Relaxed structures from a DFT study of Si on Sb's site next to interstitial H in GaSb (F-43m)

They can include metastable forms and reference structures, such as a clean host or a free molecule. Learned potentials proposed many of the starting structures, and made any amorphous part.

A periodic cell (Ga128HSb127Si), relaxed in HSE06:
257
Lattice="-12.2811 12.2811 12.2811 12.2811 -12.2811 12.2811 12.2811 12.2811 -12.2811" pbc="T T T"
Sb 10.745 10.748 -10.744
Ga 9.213 9.212 -9.208
Sb 10.747 7.673 -7.673
Sb 7.675 10.746 -7.673
Sb 10.742 13.816 -7.672
Ga 9.212 6.139 -6.136
Ga 6.139 9.212 -6.137
Ga 12.281 9.21 -6.138
Ga 9.205 12.283 -6.133
Ga 6.143 15.351 -6.14
Sb 4.605 4.606 -4.604
Sb 7.675 7.676 -4.604
Sb 13.818 7.665 -4.615
Sb 4.604 10.747 -4.6
Sb 10.744 10.746 -4.604
Sb 7.666 13.814 -4.594
Sb 4.607 16.885 -4.603
Ga 3.07 3.071 -3.069
Ga 9.211 3.07 -3.071
Ga 6.138 6.143 -3.068
Ga 12.281 6.14 -3.071
Ga 18.419 6.138 -3.072
Ga 3.066 9.228 -3.052
Ga 9.208 9.213 -3.068
Ga 15.349 9.204 -3.075
Ga 6.123 12.285 -3.052
Ga 3.087 15.325 -3.074
Sb 10.746 1.535 -1.536
Sb 16.885 1.537 -1.536
Sb 1.535 4.607 -1.534
Sb 7.675 4.606 -1.536
Sb 13.816 4.605 -1.536
Sb 4.604 7.679 -1.533
Sb 10.745 7.676 -1.536
Sb 7.672 10.747 -1.533
Sb 13.816 10.742 -1.538
Sb 1.552 10.771 -1.497
Sb 4.58 13.799 -1.497
Sb 7.675 16.884 -1.532
Ga 3.073 0.002 0
Ga 9.211 0 -0.001
Ga 15.348 0.003 -0.002
Ga 21.492 0.002 0.001
Ga -0.001 3.072 0
Ga 6.14 3.072 0
Ga 12.28 3.071 -0.001
Ga 18.421 3.071 -0.001
Ga 3.067 6.145 0.003
Ga 9.21 6.141 0
Ga 15.351 6.139 -0.001
Ga -0.001 9.218 -0.001
Ga 6.137 9.213 0.004
Ga 12.279 9.211 0
Ga 9.206 12.284 0.002
Ga 6.132 15.352 -0.001
Ga 3.087 18.426 0.027
Ga -0.001 21.498 0
Ga 3.009 12.342 0.109
H 0.817 14.533 0.817
Sb 4.607 -1.535 1.535
Sb 16.881 -1.531 1.536
Sb 1.533 1.536 1.534
Sb 7.675 1.535 1.534
Sb 13.815 1.536 1.535
Sb 19.956 1.537 1.535
Sb -1.535 4.607 1.536
Sb 4.604 4.607 1.534
Sb 10.745 4.606 1.534
Sb 16.89 4.609 1.536
Sb 1.537 7.683 1.537
Sb 7.675 7.676 1.535
Sb 13.816 7.676 1.534
Sb 4.604 10.747 1.535
Sb 10.744 10.747 1.534
Sb 7.668 13.814 1.537
Sb 1.535 19.964 1.536
Sb -1.498 10.771 1.553
Sb 4.58 16.849 1.553
Si 1.721 13.63 1.721
Ga 0.108 12.342 3.01
Ga 3.009 15.243 3.01
Ga 3.073 -3.067 3.074
Ga 15.351 -3.072 3.07
Ga -0.001 0.002 3.074
Ga 6.142 0 3.071
Ga 12.281 -0.003 3.068
Ga 18.423 0 3.07
Ga -3.07 3.071 3.071
Ga 3.067 3.073 3.068
Ga 9.21 3.07 3.069
Ga 15.354 3.07 3.068
Ga 0.002 6.145 3.068
Ga 6.14 6.141 3.069
Ga 12.281 6.14 3.069
Ga -3.053 9.228 3.066
Ga 3.077 9.214 3.078
Ga 9.21 9.211 3.069
Ga 15.35 9.209 3.071
Ga 6.137 12.274 3.078
Ga -3.075 15.325 3.088
Ga 9.206 15.349 3.068
Ga 0.026 18.426 3.088
Ga 6.123 18.404 3.066
Sb 10.744 -4.607 4.606
Sb 16.886 -4.605 4.608
Sb 1.534 -1.535 4.607
Sb 7.675 -1.538 4.606
Sb 13.816 -1.537 4.605
Sb 4.6 1.534 4.601
Sb 10.745 1.533 4.603
Sb 16.888 1.535 4.605
Sb -4.605 4.606 4.606
Sb 1.533 4.607 4.605
Sb 7.675 4.605 4.603
Sb 13.818 4.606 4.603
Sb -1.533 7.679 4.605
Sb 4.607 7.672 4.608
Sb 10.746 7.676 4.603
Sb -4.601 10.747 4.605
Sb 1.534 10.747 4.604
Sb 7.679 10.744 4.608
Sb -1.498 13.799 4.581
Sb 4.603 13.817 4.604
Sb 1.552 16.849 4.581
Sb -4.603 16.885 4.608
Sb 7.672 16.884 4.604
Sb 4.604 19.952 4.605
Ga 15.349 -6.135 6.148
Ga 6.139 -3.074 6.14
Ga 12.281 -3.073 6.141
Ga 3.07 0 6.143
Ga 9.213 -0.003 6.14
Ga 15.354 -0.004 6.138
Ga -0.001 3.072 6.14
Ga 6.131 3.073 6.132
Ga 12.28 3.07 6.135
Ga -3.069 6.143 6.139
Ga 3.068 6.141 6.141
Ga 9.207 6.144 6.136
Ga 15.354 6.138 6.14
Ga -6.138 9.212 6.14
Ga 0.003 9.214 6.138
Ga 6.14 9.211 6.141
Ga 12.278 9.219 6.132
Ga -3.053 12.285 6.124
Ga 3.077 12.274 6.137
Ga 9.21 12.283 6.141
Ga 6.137 15.348 6.138
Ga -6.141 15.351 6.143
Ga -0.001 15.352 6.133
Ga 3.066 18.404 6.124
Sb 10.745 -7.675 7.676
Sb 7.675 -4.606 7.676
Sb 13.818 -4.596 7.687
Sb 4.605 -1.538 7.676
Sb 10.747 -1.537 7.679
Sb 1.533 1.535 7.676
Sb 7.661 1.531 7.662
Sb 13.816 1.535 7.669
Sb -1.537 4.606 7.676
Sb 4.602 4.605 7.675
Sb 10.744 4.607 7.668
Sb -4.605 7.676 7.676
Sb 1.534 7.676 7.675
Sb 7.675 7.676 7.675
Sb 13.82 7.689 7.662
Sb -7.674 10.746 7.676
Sb -1.533 10.747 7.673
Sb 4.607 10.744 7.679
Sb 10.746 10.749 7.675
Sb -4.595 13.814 7.667
Sb 1.537 13.814 7.668
Sb 7.675 13.817 7.675
Sb -1.533 16.884 7.676
Sb 4.604 16.884 7.673
Ga 9.21 -9.21 9.21
Ga 12.281 -6.139 9.212
Ga 9.212 -3.075 9.213
Ga -0.001 0 9.212
Ga 6.139 -0.003 9.214
Ga 12.307 -0.017 9.207
Ga -3.072 3.07 9.211
Ga 3.068 3.07 9.211
Ga 9.185 3.078 9.186
Ga -6.137 6.139 9.213
Ga -0.001 6.141 9.21
Ga 6.135 6.144 9.208
Ga 12.273 6.166 9.186
Ga -9.208 9.212 9.214
Ga -3.069 9.213 9.209
Ga 3.068 9.211 9.211
Ga 9.207 9.216 9.208
Ga -6.134 12.283 9.206
Ga 0.002 12.284 9.207
Ga 6.14 12.283 9.211
Ga 3.067 15.349 9.207
Sb 10.745 -10.745 10.746
Sb 7.675 -7.675 10.746
Sb 4.605 -4.607 10.745
Sb 10.748 -4.605 10.749
Sb 7.678 -1.537 10.748
Sb -1.537 1.535 10.747
Sb 4.603 1.533 10.746
Sb 10.702 1.5 10.703
Sb 1.534 4.606 10.746
Sb 7.668 4.607 10.744
Sb 13.851 4.648 10.703
Sb -7.674 7.673 10.748
Sb -1.537 7.676 10.746
Sb 4.602 7.676 10.747
Sb 10.744 7.683 10.744
Sb -10.745 10.748 10.746
Sb -4.605 10.746 10.745
Sb 1.533 10.747 10.745
Sb 7.675 10.749 10.747
Sb -7.672 13.816 10.743
Ga 12.068 3.283 12.068
Ga 9.211 -6.139 12.281
Ga 6.14 -3.073 12.282
Ga 3.068 -0.003 12.281
Ga 9.206 -0.017 12.308
Ga -0.002 3.071 12.281
Ga 6.134 3.07 12.281
Ga -3.072 6.14 12.281
Ga 3.068 6.141 12.282
Ga 9.185 6.166 12.274
Ga -6.138 9.211 12.282
Ga -0.001 9.211 12.28
Ga 6.132 9.219 12.278
Sb 7.686 -4.596 13.818
Sb 4.604 -1.537 13.816
Sb 1.534 1.536 13.815
Sb 7.668 1.535 13.817
Sb -1.537 4.605 13.817
Sb 4.603 4.606 13.818
Sb -4.615 7.665 13.818
Sb 1.533 7.676 13.817
Sb 7.661 7.689 13.821
Sb -1.539 10.742 13.817
Sb 10.703 4.648 13.852
Ga -0.003 0.003 15.349
Ga 6.147 -6.135 15.35
Ga 6.137 -0.004 15.355
Ga 3.068 3.07 15.355
Ga -0.001 6.139 15.352
Ga 6.139 6.138 15.355
Ga -3.076 9.204 15.35
Sb 4.607 -4.605 16.887
Sb 1.535 -1.531 16.882
Sb -1.537 1.537 16.886
Sb 4.604 1.535 16.889
Sb 1.535 4.609 16.891
Ga 3.069 0 18.424
Ga -0.002 3.071 18.421
Ga -3.073 6.138 18.42
Sb 1.535 1.537 19.957
Ga 0 0.002 21.492

A periodic cell (Ga128HSb127Si), relaxed in DD-r2SCAN (6.5% exact exchange):
257
Lattice="-12.2438 12.2438 12.2438 12.2438 -12.2438 12.2438 12.2438 12.2438 -12.2438" pbc="T T T"
Sb 10.713 10.715 -10.711
Ga 9.185 9.183 -9.179
Sb 10.715 7.649 -7.649
Sb 7.652 10.713 -7.649
Sb 10.71 13.774 -7.648
Ga 9.185 6.12 -6.117
Ga 6.121 9.183 -6.118
Ga 12.245 9.182 -6.119
Ga 9.177 12.245 -6.114
Ga 6.124 15.303 -6.121
Sb 4.592 4.592 -4.589
Sb 13.776 7.641 -4.6
Sb 7.652 7.652 -4.59
Sb 4.59 10.714 -4.586
Sb 10.712 10.712 -4.589
Sb 7.643 13.772 -4.58
Sb 4.594 16.833 -4.588
Ga 3.061 3.061 -3.059
Ga 9.183 3.06 -3.061
Ga 6.12 6.124 -3.058
Ga 12.244 6.121 -3.061
Ga 18.364 6.119 -3.063
Ga 9.18 9.184 -3.058
Ga 15.303 9.175 -3.066
Ga 3.078 15.278 -3.064
Ga 3.056 9.2 -3.042
Ga 6.104 12.248 -3.042
Sb 10.714 1.53 -1.531
Sb 16.834 1.531 -1.531
Sb 1.531 4.592 -1.529
Sb 7.652 4.591 -1.531
Sb 13.775 4.59 -1.531
Sb 4.59 7.655 -1.528
Sb 10.713 7.652 -1.531
Sb 1.547 10.738 -1.491
Sb 7.649 10.714 -1.528
Sb 13.774 10.709 -1.533
Sb 4.566 13.757 -1.491
Sb 10.712 13.773 -1.529
Sb 7.652 16.832 -1.527
Ga 3.064 0.002 0.001
Ga 9.184 -0.001 0
Ga 15.302 0.002 -0.002
Ga 21.427 0.001 0.001
Ga -0.001 3.062 0
Ga 6.121 3.062 0
Ga 12.243 3.061 -0.001
Ga 18.365 3.061 -0.001
Ga 3.058 6.126 0.003
Ga 9.182 6.122 0
Ga 15.305 6.12 0
Ga -0.001 9.19 0
Ga 6.118 9.186 0.004
Ga 12.242 9.183 0
Ga 9.178 12.246 0.003
Ga 6.114 15.305 0
Ga 3.078 18.37 0.027
Ga 0 21.432 0.001
Ga 2.998 12.306 0.11
H 0.812 14.493 0.813
Sb 4.593 -1.53 1.531
Sb 16.831 -1.527 1.532
Sb 1.529 1.531 1.53
Sb 7.652 1.53 1.53
Sb 13.773 1.531 1.531
Sb 19.896 1.532 1.531
Sb -1.53 4.592 1.532
Sb 4.59 4.592 1.53
Sb 10.713 4.591 1.53
Sb 16.839 4.595 1.531
Sb 1.532 7.659 1.533
Sb 7.651 7.653 1.53
Sb 13.774 7.652 1.53
Sb -1.492 10.738 1.548
Sb 4.589 10.715 1.531
Sb 10.712 10.714 1.53
Sb 7.645 13.772 1.533
Sb 4.566 16.796 1.548
Sb 1.531 19.903 1.532
Si 1.715 13.589 1.716
Ga 0.11 12.306 2.999
Ga 2.998 15.194 2.999
Ga 3.064 -3.059 3.065
Ga 15.305 -3.063 3.061
Ga 0 0.002 3.065
Ga 6.124 0 3.062
Ga 12.244 -0.004 3.06
Ga 18.367 -0.001 3.061
Ga -3.06 3.061 3.062
Ga 3.058 3.063 3.059
Ga 9.183 3.06 3.06
Ga 15.308 3.061 3.06
Ga 0.002 6.126 3.059
Ga 6.122 6.122 3.06
Ga 12.244 6.121 3.06
Ga -3.043 9.2 3.057
Ga 3.068 9.186 3.069
Ga 9.182 9.182 3.06
Ga 15.304 9.181 3.062
Ga 6.118 12.236 3.069
Ga -3.065 15.278 3.079
Ga 9.178 15.302 3.059
Ga 6.104 18.347 3.057
Ga 0.026 18.369 3.079
Sb 10.712 -4.593 4.592
Sb 16.835 -4.592 4.595
Sb 1.53 -1.53 4.594
Sb 7.652 -1.534 4.592
Sb 13.774 -1.533 4.592
Sb 4.587 1.529 4.588
Sb 10.713 1.528 4.59
Sb 16.837 1.53 4.592
Sb -4.59 4.592 4.592
Sb 1.529 4.592 4.591
Sb 7.652 4.59 4.589
Sb 13.776 4.591 4.59
Sb 4.593 7.649 4.594
Sb -1.529 7.655 4.591
Sb 10.714 7.652 4.589
Sb -4.587 10.714 4.591
Sb 1.53 10.715 4.59
Sb 7.655 10.711 4.594
Sb -1.492 13.757 4.567
Sb 4.589 13.774 4.59
Sb -4.589 16.833 4.595
Sb 1.547 16.796 4.567
Sb 7.649 16.833 4.591
Sb 4.59 19.891 4.591
Ga 15.303 -6.117 6.13
Ga 6.121 -3.065 6.122
Ga 12.244 -3.064 6.123
Ga 3.061 0 6.124
Ga 9.186 -0.003 6.122
Ga 15.308 -0.004 6.12
Ga -0.001 3.062 6.122
Ga 6.114 3.063 6.115
Ga 12.244 3.06 6.117
Ga -3.059 6.124 6.121
Ga 3.059 6.122 6.122
Ga 9.179 6.125 6.118
Ga 15.308 6.119 6.122
Ga -6.119 9.183 6.122
Ga 0.003 9.186 6.119
Ga 6.122 9.183 6.122
Ga 12.241 9.19 6.114
Ga -3.043 12.248 6.105
Ga 3.068 12.236 6.119
Ga 9.182 12.245 6.122
Ga -6.122 15.303 6.125
Ga -0.001 15.305 6.115
Ga 6.118 15.301 6.119
Ga 3.057 18.347 6.105
Sb 7.639 1.526 7.64
Sb 13.775 1.53 7.646
Sb 10.712 4.593 7.646
Sb 13.779 7.665 7.64
Sb -1.529 10.714 7.65
Sb -4.58 13.772 7.643
Sb 1.532 13.772 7.645
Sb 4.59 16.833 7.65
Sb 10.713 -7.652 7.653
Sb 7.652 -4.593 7.653
Sb 13.776 -4.582 7.664
Sb 4.591 -1.534 7.653
Sb 10.715 -1.533 7.656
Sb 1.529 1.53 7.653
Sb -1.532 4.591 7.653
Sb 4.588 4.59 7.652
Sb -4.591 7.652 7.653
Sb 1.529 7.653 7.652
Sb 7.652 7.652 7.653
Sb -7.65 10.713 7.653
Sb 4.593 10.711 7.656
Sb 10.714 10.716 7.652
Sb 7.651 13.775 7.652
Sb -1.528 16.832 7.653
Ga 9.182 -9.183 9.183
Ga 12.244 -6.121 9.184
Ga 9.185 -3.066 9.185
Ga -0.001 -0.001 9.185
Ga 6.121 -0.003 9.186
Ga 12.27 -0.018 9.179
Ga -3.062 3.06 9.184
Ga 3.059 3.06 9.184
Ga 9.159 3.068 9.16
Ga -6.118 6.119 9.186
Ga -0.001 6.122 9.183
Ga 6.117 6.125 9.18
Ga 12.236 6.145 9.16
Ga -9.18 9.183 9.186
Ga -3.059 9.184 9.181
Ga 3.059 9.182 9.183
Ga 9.179 9.187 9.18
Ga -6.115 12.245 9.178
Ga 0.002 12.246 9.179
Ga 6.122 12.245 9.183
Ga 3.058 15.302 9.179
Sb 10.713 -10.713 10.714
Sb 7.652 -7.652 10.714
Sb 4.592 -4.593 10.713
Sb 10.716 -4.592 10.717
Sb 7.655 -1.533 10.716
Sb 4.589 1.528 10.714
Sb 10.672 1.495 10.673
Sb 1.529 4.591 10.714
Sb 7.645 4.592 10.713
Sb 13.809 4.632 10.673
Sb -7.65 7.649 10.716
Sb -1.532 7.652 10.714
Sb 4.588 7.652 10.715
Sb 10.712 7.659 10.712
Sb -10.711 10.715 10.714
Sb -4.59 10.712 10.713
Sb 1.529 10.714 10.713
Sb 7.652 10.716 10.715
Sb -7.649 13.774 10.71
Ga 12.036 3.268 12.037
Ga 9.183 -6.121 12.245
Ga 6.122 -3.064 12.245
Ga 3.059 -0.004 12.244
Ga -0.002 3.061 12.244
Ga 6.116 3.06 12.245
Ga -3.062 6.121 12.244
Ga 3.059 6.121 12.245
Ga 9.159 6.145 12.237
Ga -6.119 9.182 12.245
Ga -0.001 9.183 12.243
Ga 6.114 9.19 12.242
Ga 9.178 -0.018 12.271
Sb 7.663 -4.582 13.777
Sb 4.591 -1.533 13.775
Sb 1.53 1.531 13.774
Sb 7.645 1.529 13.776
Sb -1.532 4.59 13.775
Sb 4.589 4.591 13.777
Sb 10.673 4.632 13.81
Sb -4.601 7.641 13.777
Sb 1.529 7.652 13.775
Sb 7.639 7.665 13.779
Sb -1.534 10.709 13.775
Ga 6.129 -6.117 15.304
Ga -0.002 0.002 15.303
Ga 6.119 -0.004 15.309
Ga 3.059 3.061 15.309
Ga -0.001 6.12 15.306
Ga 6.121 6.119 15.308
Ga -3.067 9.175 15.304
Sb 4.594 -4.592 16.836
Sb 1.531 -1.527 16.832
Sb -1.532 1.531 16.835
Sb 4.591 1.53 16.838
Sb 1.531 4.595 16.84
Ga 3.06 -0.001 18.368
Ga -0.001 3.061 18.366
Ga -3.064 6.119 18.364
Sb 1.53 1.532 19.897
Ga 0 0.001 21.427

A periodic cell (Ga128HSb127Si), relaxed in r2SCAN:
257
Lattice="-12.2643 12.2643 12.2643 12.2643 -12.2643 12.2643 12.2643 12.2643 -12.2643" pbc="T T T"
Sb 10.731 10.733 -10.728
Ga 9.201 9.198 -9.195
Sb 10.733 7.662 -7.662
Sb 7.665 10.73 -7.662
Sb 10.727 13.796 -7.661
Ga 9.2 6.13 -6.127
Ga 6.131 9.199 -6.128
Ga 12.265 9.197 -6.129
Ga 9.192 12.265 -6.124
Ga 6.135 15.329 -6.131
Sb 4.599 4.6 -4.597
Sb 7.665 7.665 -4.597
Sb 13.799 7.653 -4.608
Sb 4.598 10.732 -4.594
Sb 10.73 10.73 -4.597
Sb 7.655 13.795 -4.587
Sb 4.602 16.861 -4.596
Ga 3.066 3.067 -3.064
Ga 9.199 3.066 -3.066
Ga 6.13 6.134 -3.063
Ga 12.264 6.131 -3.066
Ga 18.394 6.13 -3.068
Ga 9.196 9.2 -3.063
Ga 15.329 9.19 -3.071
Ga 3.083 15.304 -3.07
Ga 3.061 9.216 -3.047
Ga 6.114 12.268 -3.047
Sb 10.732 1.532 -1.534
Sb 16.862 1.534 -1.533
Sb 1.533 4.6 -1.531
Sb 7.665 4.599 -1.533
Sb 13.798 4.598 -1.533
Sb 4.597 7.668 -1.53
Sb 10.731 7.665 -1.533
Sb 7.662 10.732 -1.53
Sb 13.798 10.727 -1.536
Sb 1.55 10.757 -1.493
Sb 4.573 13.78 -1.493
Sb 10.73 13.796 -1.532
Sb 7.665 16.86 -1.53
Ga 3.069 0.001 0.001
Ga 9.199 -0.001 0
Ga 15.328 0.002 -0.001
Ga 21.462 0.001 0.001
Ga -0.001 3.067 0
Ga 6.132 3.067 0
Ga 12.264 3.067 0
Ga 18.396 3.066 0
Ga 3.063 6.136 0.003
Ga 9.197 6.133 0.001
Ga 15.331 6.131 0
Ga -0.001 9.206 0
Ga 6.128 9.202 0.004
Ga 12.263 9.198 0
Ga 9.194 12.267 0.003
Ga 6.124 15.331 0
Ga 3.083 18.4 0.027
Ga 0 21.468 0.001
Ga 3.001 12.328 0.112
H 0.813 14.517 0.814
Sb 4.601 -1.533 1.533
Sb 16.859 -1.53 1.534
Sb 1.532 1.533 1.533
Sb 7.665 1.533 1.532
Sb 13.796 1.534 1.533
Sb 19.93 1.534 1.534
Sb -1.532 4.6 1.534
Sb 4.598 4.6 1.532
Sb 10.731 4.599 1.533
Sb 16.868 4.602 1.534
Sb 1.535 7.673 1.536
Sb 7.664 7.666 1.533
Sb 13.797 7.665 1.532
Sb 4.596 10.734 1.533
Sb 10.73 10.732 1.532
Sb 7.657 13.795 1.536
Sb 1.534 19.936 1.534
Sb -1.494 10.757 1.551
Sb 4.573 16.824 1.551
Si 1.718 13.612 1.719
Ga 0.112 12.328 3.002
Ga 3.002 15.218 3.002
Ga 3.07 -3.064 3.07
Ga 15.33 -3.069 3.066
Ga 0 0.001 3.07
Ga 6.134 0 3.067
Ga 12.264 -0.004 3.065
Ga 18.398 -0.001 3.066
Ga -3.065 3.066 3.067
Ga 3.064 3.068 3.064
Ga 9.198 3.065 3.065
Ga 15.334 3.066 3.065
Ga 0.002 6.136 3.064
Ga 6.132 6.133 3.065
Ga 12.265 6.132 3.065
Ga -3.048 9.216 3.063
Ga 3.073 9.202 3.074
Ga 9.197 9.198 3.065
Ga 15.33 9.196 3.067
Ga 6.128 12.257 3.074
Ga -3.07 15.304 3.084
Ga 9.194 15.328 3.064
Ga 0.026 18.4 3.084
Ga 6.114 18.377 3.062
Sb 10.73 -4.601 4.6
Sb 16.863 -4.6 4.603
Sb 1.533 -1.533 4.602
Sb 7.665 -1.536 4.6
Sb 13.797 -1.536 4.599
Sb 4.595 1.532 4.595
Sb 10.731 1.531 4.597
Sb 16.865 1.532 4.599
Sb -4.598 4.599 4.6
Sb 1.531 4.6 4.599
Sb 7.664 4.598 4.597
Sb 13.799 4.599 4.597
Sb -1.531 7.668 4.598
Sb 4.6 7.662 4.601
Sb 10.732 7.666 4.597
Sb -4.594 10.732 4.599
Sb 1.532 10.734 4.597
Sb 7.668 10.729 4.602
Sb -1.494 13.78 4.574
Sb 4.596 13.798 4.597
Sb 1.55 16.824 4.574
Sb -4.596 16.861 4.603
Sb 7.662 16.861 4.598
Sb 4.598 19.924 4.599
Ga 15.329 -6.127 6.14
Ga 6.131 -3.07 6.132
Ga 12.265 -3.07 6.133
Ga 3.066 0 6.135
Ga 9.201 -0.003 6.132
Ga 15.334 -0.004 6.13
Ga -0.001 3.067 6.132
Ga 6.124 3.069 6.125
Ga 12.264 3.066 6.127
Ga -3.064 6.134 6.131
Ga 3.064 6.132 6.133
Ga 9.195 6.135 6.128
Ga 15.333 6.129 6.132
Ga -6.129 9.199 6.132
Ga 0.003 9.202 6.129
Ga 6.131 9.198 6.132
Ga 12.261 9.206 6.125
Ga -3.047 12.269 6.115
Ga 3.073 12.257 6.129
Ga 9.197 12.265 6.133
Ga -6.132 15.329 6.136
Ga -0.001 15.331 6.125
Ga 6.128 15.327 6.129
Ga 3.062 18.377 6.115
Sb 10.731 -7.665 7.666
Sb 7.665 -4.601 7.666
Sb 13.799 -4.59 7.677
Sb 4.599 -1.536 7.666
Sb 10.733 -1.536 7.668
Sb 1.531 1.532 7.666
Sb 7.652 1.528 7.653
Sb 13.798 1.532 7.659
Sb -1.534 4.599 7.666
Sb 4.596 4.598 7.665
Sb 10.729 4.6 7.658
Sb -4.598 7.665 7.666
Sb 1.532 7.666 7.664
Sb 7.664 7.666 7.665
Sb 13.802 7.678 7.653
Sb -7.663 10.731 7.666
Sb -1.531 10.733 7.663
Sb 4.601 10.729 7.669
Sb 10.732 10.734 7.665
Sb -4.588 13.795 7.656
Sb 1.535 13.795 7.658
Sb 7.664 13.798 7.665
Sb -1.53 16.86 7.666
Sb 4.598 16.861 7.663
Ga 9.197 -9.198 9.198
Ga 12.264 -6.132 9.199
Ga 9.2 -3.071 9.201
Ga -0.001 -0.001 9.2
Ga 6.132 -0.003 9.202
Ga 12.29 -0.018 9.194
Ga -3.067 3.065 9.199
Ga 3.064 3.065 9.199
Ga 9.174 3.073 9.175
Ga -6.127 6.13 9.201
Ga 0 6.133 9.198
Ga 6.127 6.135 9.195
Ga 12.257 6.155 9.175
Ga -9.195 9.198 9.202
Ga -3.064 9.2 9.196
Ga 3.064 9.198 9.198
Ga 9.195 9.203 9.196
Ga -6.125 12.265 9.193
Ga 0.002 12.267 9.195
Ga 6.132 12.265 9.198
Ga 3.063 15.328 9.195
Sb 10.731 -10.731 10.732
Sb 7.665 -7.665 10.732
Sb 4.6 -4.601 10.731
Sb 10.734 -4.599 10.735
Sb 7.668 -1.536 10.734
Sb 4.597 1.53 10.732
Sb 10.69 1.497 10.691
Sb 1.532 4.599 10.731
Sb 7.658 4.6 10.73
Sb 13.833 4.639 10.691
Sb -7.663 7.662 10.734
Sb -1.534 7.665 10.731
Sb 4.596 7.665 10.733
Sb 10.729 7.672 10.73
Sb -10.729 10.733 10.732
Sb -4.598 10.73 10.731
Sb 1.531 10.732 10.731
Sb 7.664 10.734 10.733
Sb -7.661 13.797 10.728
Ga 12.056 3.274 12.057
Ga 9.198 -6.131 12.265
Ga 6.132 -3.069 12.266
Ga 3.064 -0.004 12.265
Ga 9.194 -0.018 12.291
Ga -0.001 3.066 12.264
Ga 6.126 3.066 12.265
Ga -3.067 6.131 12.265
Ga 3.064 6.131 12.266
Ga 9.174 6.155 12.258
Ga -6.129 9.197 12.266
Ga -0.001 9.198 12.264
Ga 6.124 9.206 12.262
Sb 7.677 -4.59 13.8
Sb 4.599 -1.535 13.798
Sb 1.532 1.534 13.797
Sb 7.658 1.532 13.799
Sb -1.535 4.598 13.798
Sb 4.597 4.599 13.8
Sb 10.69 4.639 13.833
Sb -4.609 7.653 13.8
Sb 1.531 7.664 13.798
Sb 7.652 7.677 13.802
Sb -1.537 10.727 13.798
Ga 6.14 -6.127 15.33
Ga -0.002 0.002 15.329
Ga 6.129 -0.004 15.335
Ga 3.064 3.066 15.335
Ga -0.001 6.13 15.331
Ga 6.132 6.129 15.334
Ga -3.072 9.19 15.329
Sb 4.602 -4.599 16.864
Sb 1.534 -1.529 16.86
Sb -1.535 1.534 16.863
Sb 4.599 1.533 16.866
Sb 1.533 4.602 16.868
Ga 3.066 -0.001 18.399
Ga -0.002 3.066 18.397
Ga -3.069 6.129 18.395
Sb 1.533 1.534 19.931
Ga 0 0.001 21.464
